crystal	space group	theory	G-modulus [GPa]	E-modulus [GPa]
Li2Co3NbO8	P4332	r2SCAN+rVV10	70	182
Sr2V3O9	Cc	DFT (r2SCAN)	40	105